Ag3AuAl4S2Te6 (space group P1) by r2SCAN meta-GGA (remark: doubtful: it includes the strain energy of another functional's geometry) -> Ag2Al2STe3–Au2Al2STe3 mixing energy (P1 endmembers as reference) 5.808 meV atom⁻¹
AgAuAl2STe3 (space group P1) by PET-OMAD-S+D3(BJ) (machine-learned potential) (remark: doubtful: the cell and its end members may not have kept one structure) -> Ag2Al2STe3–Au2Al2STe3 mixing energy (P1 endmembers as reference) 9.741 meV atom⁻¹